Computed values

β-silicon nitride, substitutional Ge on the N site, charge 0, spin 1/2, on the N site with 3 Si at a mean 1.73 Å, about C3h symmetry, nucleus: N with 3 Si at 1.71 to 1.74 Å, 3.04 Å from the atom with the most spin, mean of 6 alike by DFT-HSE06 (remark: this charge is never the stable one) => smallest-magnitude principal value of the ¹⁴N hyperfine tensor 4.65 MHz, ¹⁴N A-tensor eigenvalue of intermediate magnitude 4.73 MHz, A(¹⁴N) principal value (largest in magnitude) 7.14 MHz, part of the ¹⁴N hyperfine constant a_iso due to core-electron spin polarization -0.57 MHz
w-aluminum nitride, antisite Al on the N sublattice, charge +3, spin 1/2, about C1 symmetry, nucleus: N with 4 Al at 1.87 to 1.92 Å, 2.8 Å from the atom with the most spin by DFT-HSE06 (remark: this charge is never the stable one) => smallest-magnitude principal value of the ¹⁴N hyperfine tensor 18.1 MHz, ¹⁴N A-tensor eigenvalue of intermediate magnitude 18.2 MHz, A(¹⁴N) principal value (largest in magnitude) 26.8 MHz, part of the ¹⁴N hyperfine constant a_iso due to core-electron spin polarization -2.48 MHz
wurtzite GaN (space group P63mc), Ti on Ga's site, charge 0, spin 1/2, about Cs symmetry, nucleus: N with 3 Ga at 1.93 to 1.94 Å and 1 Ti at 2.01 Å, 2.01 Å from the atom with the most spin, mean of 2 alike by DFT-HSE06 => smallest-magnitude principal value of the ¹⁴N hyperfine tensor -2.42 MHz, ¹⁴N A-tensor eigenvalue of intermediate magnitude -3.86 MHz, A(¹⁴N) principal value (largest in magnitude) -4.38 MHz, part of the ¹⁴N hyperfine constant a_iso due to core-electron spin polarization 0.38 MHz
Si2N2O (space group Cmc21), N on O's site, charge +1, spin 1, about Cs symmetry, nucleus: N with 3 Si at 1.69 to 1.74 Å, 2.79 Å from the atom with the most spin, mean of 2 alike by DFT-HSE06 (remark: HSE06, which gave the structure, may spread the hole too far) => smallest-magnitude principal value of the ¹⁴N hyperfine tensor -0.80 MHz, ¹⁴N A-tensor eigenvalue of intermediate magnitude -0.83 MHz, A(¹⁴N) principal value (largest in magnitude) 3.77 MHz, part of the ¹⁴N hyperfine constant a_iso due to core-electron spin polarization -1.44 MHz